First-principles data

Q: What does r²SCAN+rVV10 give for Rb₂TaNiSe₄ (space group Fddd)?
A: The convex hull distance ΔE_hull is 17 meV per atom, the E_coh is 4.28 eV per atom, the mass density is 5.06 g/cm3 and the DFT+SOC formation energy is -1.067 eV per atom.

Q: What does r²SCAN give for TiCuAgZn (space group F-43m)?
A: The absorption cross section per particle volume (C_abs/V) for a small sphere immersed in water, 400 to 700 nm is 16 μm²/μm³ and the absorption cross section per particle volume (C_abs/V) for a small sphere immersed in water, 700 to 1350 nm is 6.9 μm²/μm³.

Q: What does r²SCAN give for YPd₁₄Bi (space group P4/mmm)?
A: The bare conduction-electron plasma energy Ep is 3.09 eV, the lowest principal unscreened plasma frequency is 2.77 eV, the −ε1/ε2 at 633 nm is 0.41, the solar absorptance αs (opaque) is 35 %, the visible transmittance T_vis at a film thickness of 10 nm is 25 % and the width of the photon-energy range with hyperbolic dispersion is 0.00 eV.

Task: estimate the r²SCAN+U result for BaLuCuFeO₅ (space group P4mm).
Answer: ⟨q_Bader⟩(Ba) 1.57 e, ⟨q_Bader⟩(Lu) 2.23 e, ⟨q_Bader⟩(Cu) 1.10 e, ⟨q_Bader⟩(Fe) 1.79 e and ⟨q_Bader⟩(O) -1.34 e

Task: estimate the r²SCAN result for KPt₄Ge₄ (space group I422).
Answer: (ρλ)_max (worst transport axis) 39.5 ×10⁻¹⁶ Ω m²

Q: What does r²SCAN give for LaCrAsO (space group P4/nmm)?
A: The bulk modulus is 78 GPa.

Q: What does r²SCAN give for Ag₃Al₅ (space group Cm)?
A: The shortest Ag–Al distance is 2.73 angstrom.

Task: estimate the r²SCAN+rVV10 result for Rb₂ThPuTe₄ (space group P2/m).
Answer: net spin moment 0.00 Bohr magnetons per atom

Q: What does r²SCAN+rVV10 shifted to the HSE06 gap give for (H₃O)Ag(HSO₄)₂ (space group P2₁/c)?
A: The direct absorption onset at α = 1 μm⁻¹ is 6.58 eV, the calculated excess of the optical onset over the energy gap is 0.98 eV, the direct absorption onset at α = 10 μm⁻¹ is 8.65 eV, the α_direct at λ = 589 nm is 0.00 per μm and the ideal solar cell efficiency for a 0.5 μm thick absorber with direct absorption only is 0.0 %.

Task: estimate the r²SCAN with spin–orbit coupling result for LiMo₂SbO₈ (space group C2/c).
Answer: magnitude of the valence-band spin splitting 0.00 meV, valence-band spin-splitting strength αv 0.00 eV Å, CB spin splitting 0.00 meV and SOC-induced spin-splitting parameter α (conduction band) 0.00 eV Å

Q: What does r²SCAN give for beta-sodium monouranate (space group Pbca)?
A: The mean Na Bader volume is 8.8 Å³, the mean U Bader volume is 14.4 Å³ and the mean O Bader volume is 17.1 Å³.

Q: What does r²SCAN+rVV10 give for RbLaMgSe₃ (space group Cmcm)?
A: The number of electrons in occupied 4p states per Rb atom is 6.0, the mean energy of the filled rubidium 4p states measured from the valence band edge is -10.12 eV, the number of electrons in occupied 5d states per La atom is 1.8, the number of electrons in occupied 4f states per La atom is 0.2, the mean energy of the filled lanthanum 4f states measured from the valence band edge is -0.67 eV and the number of electrons in occupied 4p states per Se atom is 5.0.